DFT results

1. Cd3SeTe3Zn in R3m: Stillinger-Weber (force field) elastic constant C44 21.11 GPa, Poisson's ratio (Hill average) 0.295, longitudinal speed of sound in a polycrystal 3.713 km/s, transverse speed of sound in a polycrystal 2.000 km/s, elastic Debye temperature 211.8 K
2. Al2CaZn2 in P4/mmm: MACE-MPA-0 (machine-learned potential) elastic constant C44 42.37 GPa, Poisson's ratio (Hill average) 0.248, longitudinal speed of sound in a polycrystal 5.226 km/s, transverse speed of sound in a polycrystal 3.026 km/s, elastic Debye temperature 372.1 K
3. GeRuSn in F-43m: AM05 elastic constant C44 11.63 GPa, Poisson's ratio (Hill average) 0.448, longitudinal speed of sound in a polycrystal 4.204 km/s, transverse speed of sound in a polycrystal 1.293 km/s, elastic Debye temperature 164.7 K
4. AgHf4Rh in P4/mmm: PET-MAD-S 1.6 (machine-learned potential) elastic constant C44 76.38 GPa, Poisson's ratio (Hill average) 0.318, longitudinal speed of sound in a polycrystal 3.781 km/s, transverse speed of sound in a polycrystal 1.955 km/s, elastic Debye temperature 241.7 K
5. Ag5Cu in P4/mmm: EAM (force field) elastic constant C44 49.89 GPa, Poisson's ratio (Hill average) 0.364, longitudinal speed of sound in a polycrystal 3.886 km/s, transverse speed of sound in a polycrystal 1.796 km/s, elastic Debye temperature 237.2 K
6. ScHfP2 in P4/mmm: SevenNet-0 (machine-learned potential) elastic constant C44 32.73 GPa, Poisson's ratio (Hill average) 0.312, longitudinal speed of sound in a polycrystal 5.516 km/s, transverse speed of sound in a polycrystal 2.882 km/s, elastic Debye temperature 364.5 K
7. Mo5Ti3 in P-4m2: PET-OMAD-S (machine-learned potential) elastic constant C44 43.25 GPa, Poisson's ratio (Hill average) 0.375, longitudinal speed of sound in a polycrystal 5.584 km/s, transverse speed of sound in a polycrystal 2.500 km/s, elastic Debye temperature 338.3 K
8. In2O6W in P-31m: SevenNet-0+D3(BJ) (machine-learned potential) elastic constant C44 107.4 GPa, highest zone-centre vibration of the computed cell 812.9 cm⁻¹, Poisson's ratio (Hill average) 0.314, longitudinal speed of sound in a polycrystal 6.245 km/s, transverse speed of sound in a polycrystal 3.251 km/s, elastic Debye temperature 471.3 K
9. calcite-type gallium borate in R-3c: DFT (PBEsol) elastic constant C44 86.10 GPa, highest zone-centre vibration of the computed cell 1232 cm⁻¹, Poisson's ratio (Hill average) 0.275, longitudinal speed of sound in a polycrystal 8.355 km/s, transverse speed of sound in a polycrystal 4.655 km/s, elastic Debye temperature 752.7 K
10. RbOsF6 in R-3: SevenNet-0 (machine-learned potential) elastic constant C44 1.94 GPa, Poisson's ratio (Hill average) 0.344, longitudinal speed of sound in a polycrystal 2.029 km/s, transverse speed of sound in a polycrystal 0.990 km/s, elastic Debye temperature 128.3 K
11. HgP2 in I4_122: PET-OMAD-S (machine-learned potential) elastic constant C44 30.51 GPa, Poisson's ratio (Hill average) 0.288
12. V3Mo3Sb2 in R32: PET-OMat-S (machine-learned potential) elastic constant C44 100.0 GPa, Poisson's ratio (Hill average) 0.288, longitudinal speed of sound in a polycrystal 5.975 km/s, transverse speed of sound in a polycrystal 3.263 km/s, elastic Debye temperature 431.8 K
13. TiSi2C3 in P3m1: PET-OMAD-S+D3(BJ) (machine-learned potential) elastic constant C44 33.46 GPa, Poisson's ratio (Hill average) 0.324, longitudinal speed of sound in a polycrystal 9.238 km/s, transverse speed of sound in a polycrystal 4.715 km/s, elastic Debye temperature 707.8 K
14. MoTaWZr in F-43m: DFT (PBEsol) elastic constant C44 46.37 GPa, Poisson's ratio (Hill average) 0.380, longitudinal speed of sound in a polycrystal 4.609 km/s, transverse speed of sound in a polycrystal 2.028 km/s, elastic Debye temperature 264.1 K
15. Cu2LaLuO2Se2 in P4mm: SevenNet-0 (machine-learned potential) elastic constant C44 8.15 GPa, Poisson's ratio (Hill average) 0.380, longitudinal speed of sound in a polycrystal 3.789 km/s, transverse speed of sound in a polycrystal 1.666 km/s, elastic Debye temperature 217.5 K
16. Sb2Se4Si in R-3m: rev-vdW-DF2 elastic constant C44 30.23 GPa, Poisson's ratio (Hill average) 0.220
17. TiZrSSe3 in P3m1: HSE06+D3(BJ) elastic constant C44 9.05 GPa, Poisson's ratio (Hill average) 0.286
18. CaMn2NSi2 in I4/mmm: MACE-MPA-0 (machine-learned potential) (remark: not the ground state) elastic constant C44 54.82 GPa, Poisson's ratio (Hill average) 0.359
19. MgO8S2Sr in R-3: PET-MAD-S 1.6+D3(BJ) (machine-learned potential) elastic constant C44 48.08 GPa, Poisson's ratio (Hill average) 0.240, longitudinal speed of sound in a polycrystal 5.901 km/s, transverse speed of sound in a polycrystal 3.451 km/s, elastic Debye temperature 504.8 K
20. CdMg6O7 in R-3m: PET-MAD-S 1.6 (machine-learned potential) elastic constant C44 98.17 GPa, Poisson's ratio (Hill average) 0.218, longitudinal speed of sound in a polycrystal 8.286 km/s, transverse speed of sound in a polycrystal 4.976 km/s, elastic Debye temperature 765.5 K
21. IrPtW2 in P4/mmm: PET-MAD-S 1.6 (machine-learned potential) elastic constant C44 162.0 GPa, Poisson's ratio (Hill average) 0.263, longitudinal speed of sound in a polycrystal 4.920 km/s, transverse speed of sound in a polycrystal 2.789 km/s, elastic Debye temperature 373.6 K
22. AsNaSn in P3m1: PET-OMat-S+D3(BJ) (machine-learned potential) elastic constant C44 18.04 GPa, Poisson's ratio (Hill average) 0.219, longitudinal speed of sound in a polycrystal 3.635 km/s, transverse speed of sound in a polycrystal 2.180 km/s, elastic Debye temperature 240.9 K
23. EuCuCoP2 in I-4m2: MACE-MPA-0 (machine-learned potential) elastic constant C44 69.39 GPa, Poisson's ratio (Hill average) 0.233, longitudinal speed of sound in a polycrystal 4.731 km/s, transverse speed of sound in a polycrystal 2.790 km/s, elastic Debye temperature 370.1 K
24. TaTi3C2N2 in P4/mmm: GFN1-xTB (tight binding) elastic constant C44 136.9 GPa, Poisson's ratio (Hill average) 0.252, longitudinal speed of sound in a polycrystal 7.417 km/s, transverse speed of sound in a polycrystal 4.271 km/s, elastic Debye temperature 681.4 K